## LuVO₃ perovskite
r²SCAN+U results
magnetization M: 0.4 μB per atom

## Y2Ag2Zn in Immm, (011) surface
r2SCAN results
surface energy σ: 1.0 J/m2

## CdZn₃O₄(120) surface in Pmn2₁
r2SCAN results
surface energy σ: 1.1 J/m2

## CsScTe2 in P63/mmc, no spin
r2SCAN results
volume: 36 Å3/atom

## YPd6Hg5 in Cmmm, (010) surface
r2SCAN results
remark: on (010), next to Pd
r2SCAN E_act for H₂S_ads dissociation: 0.50 eV
r2SCAN activation energy for H₂S dissociation from the gas phase: 0.03 eV
r2SCAN TS energy for H₂S dissociation relative to the gas-phase molecule and clean surface: 0.027 eV

## SrZn₂As₂ in P-3m1
r²SCAN+rVV10 results
magnetization M: 0.0 μB per atom

## NiGaSn in F-43m
r2SCAN results
theoretical density: 7.95 g/cm³
formation energy ΔEcp relative to the most competing phases: 44 meV per atom
atomization energy per atom: 3.82 eV per atom
DOS at the Fermi level: 0.31 per eV per atom

## CsGaS₂-mC16
r²SCAN+rVV10 results
modulus of rigidity: 9 GPa
elastic modulus (E): 23 GPa

## Cs2ZnSnTe4 in I-42m
HSE06 results
theoretical band gap: 1.7 eV

## YCrB₄(211) surface in Pbam
the study of adsorption in HSE06 (starting from r²SCAN's structures) results
HSE06 ΔE_ads(O): -2.56 eV
HSE06 ΔE_ads(S): -2.69 eV
HSE06 adsorption energy of O relative to that of S: 0.14 eV

## NiFeGaO4 in P4122
r2SCAN results
formation energy from the elements: -1.7 eV per atom

## rock salt LaS(100) surface
r²SCAN+rVV10 results
work function φ: 2.1 eV
measured: LaS (phase not stated): work function = 4.15 eV (1700 K, thermionic emission)

## iridarsenite (IrAs2) in P21/c
r²SCAN+rVV10 results
modulus of rigidity: 113 GPa
elastic modulus (E): 279 GPa

## L12 Mn₃Ge(111) surface in Pm-3m
r2SCAN results
E_ads(H) from r2SCAN: -0.72 eV
E_ads(S) from r2SCAN: -2.17 eV
difference in adsorption energies (H minus S) at the r²SCAN level: 1.45 eV

## Ca7Zn24GeO32 in P1, no spin
B3LYP results
theoretical band gap: 0.2 eV

## Ba3Lu2O6 in I4/mmm
r2SCAN results
theoretical density: 7.20 g/cm³
formation energy ΔEcp relative to the most competing phases: 16 meV per atom
atomization energy per atom: 6.16 eV per atom